Computed values

* rock-salt LaSe (space group Fm-3m), at the r2SCAN equilibrium geometry: PBEsol (remark: without dispersion, so weakly bound layers or chains may lie too far apart) ballistic conductance per unit area across the (001) plane 0.582 ×10¹⁵ S/m², ballistic conductance per unit area across the (110) plane 0.617 ×10¹⁵ S/m², ballistic conductance per unit area across the (111) plane 0.628 ×10¹⁵ S/m²
* LaPdPb (space group P-62m), r2SCAN structure: PBEsol ballistic conductance per unit area across the (0001) plane 0.243 ×10¹⁵ S/m², ballistic conductance per unit area across the (10-10) plane 0.141 ×10¹⁵ S/m², ballistic conductance per unit area across the (11-20) plane 0.142 ×10¹⁵ S/m², ballistic conductance per unit area across the (10-11) plane 0.234 ×10¹⁵ S/m²
* MgZn2-type Ru2Sc, at the r2SCAN equilibrium geometry: LAK ballistic conductance per unit area across the (0001) plane 0.917 ×10¹⁵ S/m², ballistic conductance per unit area across the (10-10) plane 0.570 ×10¹⁵ S/m², ballistic conductance per unit area across the (11-20) plane 0.589 ×10¹⁵ S/m², ballistic conductance per unit area across the (10-11) plane 0.695 ×10¹⁵ S/m²
* D023-Ga3Zr, at the r2SCAN equilibrium geometry: r²SCAN + SOC ballistic conductance per unit area across the (001) plane 0.296 ×10¹⁵ S/m², ballistic conductance per unit area across the (100) plane 0.455 ×10¹⁵ S/m², ballistic conductance per unit area across the (110) plane 0.460 ×10¹⁵ S/m², ballistic conductance per unit area across the (101) plane 0.451 ×10¹⁵ S/m², ballistic conductance per unit area across the (111) plane 0.456 ×10¹⁵ S/m²
* pyrite CuS2, at the r2SCAN equilibrium geometry: r²SCAN ballistic conductance per unit area across the (001) plane 0.544 ×10¹⁵ S/m², ballistic conductance per unit area across the (110) plane 0.579 ×10¹⁵ S/m², ballistic conductance per unit area across the (111) plane 0.608 ×10¹⁵ S/m²
* ThSi2-type BaGe2 (space group I41/amd), at the r2SCAN equilibrium geometry: r²SCAN + SOC ballistic conductance per unit area across the (001) plane 0.176 ×10¹⁵ S/m², ballistic conductance per unit area across the (100) plane 0.240 ×10¹⁵ S/m², ballistic conductance per unit area across the (110) plane 0.253 ×10¹⁵ S/m², ballistic conductance per unit area across the (101) plane 0.238 ×10¹⁵ S/m², ballistic conductance per unit area across the (111) plane 0.252 ×10¹⁵ S/m²
* In2IrLa (space group Cmcm), crystal structure from r2SCAN, cell edges a, c, b in order of increasing length: LAK ballistic conductance per unit area across the (001) plane 0.425 ×10¹⁵ S/m², ballistic conductance per unit area across the (100) plane 0.386 ×10¹⁵ S/m², ballistic conductance per unit area across the (010) plane 0.364 ×10¹⁵ S/m², ballistic conductance per unit area across the (110) plane 0.392 ×10¹⁵ S/m², ballistic conductance per unit area across the (101) plane 0.407 ×10¹⁵ S/m², ballistic conductance per unit area across the (011) plane 0.427 ×10¹⁵ S/m²
* SnPtCa (space group Pnma), r²SCAN geometry, b < a < c setting: HSE06 ballistic conductance per unit area across the (001) plane 0.375 ×10¹⁵ S/m², ballistic conductance per unit area across the (100) plane 0.261 ×10¹⁵ S/m², ballistic conductance per unit area across the (010) plane 0.397 ×10¹⁵ S/m², ballistic conductance per unit area across the (110) plane 0.363 ×10¹⁵ S/m², ballistic conductance per unit area across the (101) plane 0.344 ×10¹⁵ S/m², ballistic conductance per unit area across the (011) plane 0.412 ×10¹⁵ S/m²
* Ni2YP2 (space group I4/mmm), at the r2SCAN equilibrium geometry: LAK ballistic conductance per unit area across the (001) plane 0.511 ×10¹⁵ S/m², ballistic conductance per unit area across the (100) plane 0.443 ×10¹⁵ S/m², ballistic conductance per unit area across the (110) plane 0.434 ×10¹⁵ S/m², ballistic conductance per unit area across the (101) plane 0.467 ×10¹⁵ S/m², ballistic conductance per unit area across the (111) plane 0.449 ×10¹⁵ S/m²
* L12 ScAl3: r²SCAN + SOC (remark: not checked against measurements) ballistic conductance per unit area across the (001) plane 0.581 ×10¹⁵ S/m², ballistic conductance per unit area across the (110) plane 0.572 ×10¹⁵ S/m², ballistic conductance per unit area across the (111) plane 0.546 ×10¹⁵ S/m², direction-averaged specific Sharvin conductance 0.569 ×10¹⁵ S/m²
* Re3Ge7 (space group Cmcm), r2SCAN-relaxed structure, a < b < c: r²SCAN + SOC ballistic conductance per unit area across the (001) plane 0.0628 ×10¹⁵ S/m², ballistic conductance per unit area across the (100) plane 0.160 ×10¹⁵ S/m², ballistic conductance per unit area across the (010) plane 0.0718 ×10¹⁵ S/m², ballistic conductance per unit area across the (110) plane 0.151 ×10¹⁵ S/m², ballistic conductance per unit area across the (101) plane 0.159 ×10¹⁵ S/m², ballistic conductance per unit area across the (011) plane 0.0697 ×10¹⁵ S/m²
* Ir3ScB (space group Pm-3m), at the r2SCAN equilibrium geometry: HSE06 ballistic conductance per unit area across the (001) plane 0.508 ×10¹⁵ S/m², ballistic conductance per unit area across the (110) plane 0.483 ×10¹⁵ S/m², ballistic conductance per unit area across the (111) plane 0.497 ×10¹⁵ S/m²